According to rev-vdW-DF2, CH2CHNH2 adsorbed on Al-terminated NiAl(100) has a minimum adsorbate–surface C–Al distance of 2.04 angstrom, a minimum adsorbate–surface N–Al distance of 2.03 angstrom, a d_max(C-H) within the adsorbate of 1.11 angstrom, a d(C–C) in the adsorbate of 1.54 angstrom, a d(C–N) in the adsorbate of 1.53 angstrom and a d(N–H) in the adsorbate of 1.03 angstrom.

According to rev-vdW-DF2, CH3NCH adsorbed on Al/Cu-terminated η2-CuAl(001) (axes b < c < a) has a minimum adsorbate–surface C–Al distance of 2.03 angstrom, a minimum adsorbate–surface N–Al distance of 1.99 angstrom, a d_max(C-H) within the adsorbate of 1.11 angstrom and a d_max(C-N) within the adsorbate of 1.47 angstrom.

According to rev-vdW-DF2, CH2/Al3Ti(110) (Al termination, CH3 precoverage 8.6 nm⁻²) (surface cell area 1.4 nm²) (remark: the surface itself rearranges; the layer rearranges into a lower form than its reference; an adsorbed state may be short-lived; the layer has a lower arrangement that the search missed; the layer is metastable) has a minimum adsorbate–surface C–Al distance of 2.02 angstrom, a minimum adsorbate–surface C–Ti distance of 2.13 angstrom, a minimum adsorbate–surface H–Ti distance of 2.00 angstrom and a d_max(C-H) within the adsorbate of 1.14 angstrom.

According to rev-vdW-DF2, CNH2 adsorbed on θ-CuAl2(101) (Al/Cu-terminated) has a minimum adsorbate–surface C–Al distance of 1.99 angstrom, a minimum adsorbate–surface N–Al distance of 2.03 angstrom, a d(C–N) in the adsorbate of 1.49 angstrom and a d_max(N-H) within the adsorbate of 1.04 angstrom.

At the rev-vdW-DF2 level, CN on Al/Co-terminated CoAl(110) with 4.4 preadsorbed N atoms/nm² (surface cell area 0.91 nm²) shows a minimum adsorbate–surface C–Al distance of 2.00 angstrom, a minimum adsorbate–surface C–Co distance of 2.02 angstrom, a minimum adsorbate–surface N–Al distance of 1.96 angstrom, a minimum adsorbate–surface N–Co distance of 2.07 angstrom and a d(C–N) in the adsorbate of 1.26 angstrom.